{"compound": "ring cleavage of cyclo[SiSiSi]* to give SiSiSi* on the (0001) facet of Ru", "method": "rev-vdW-DF2", "remark": "this method missed its lab check; an adsorbate's atoms are at most weakly bonded to each other", "energy barrier for the surface reaction from the adsorbed initial state [eV]": 0.37}
{"compound": "the reaction MoOI2* → MoOI* + I* on Mo(110)", "method": "r2SCAN+rVV10//rev-vdW-DF2", "remark": "the same calculation in rev-vdW-DF2 missed its lab check", "energy barrier for the surface reaction from the adsorbed initial state [eV]": 0.04}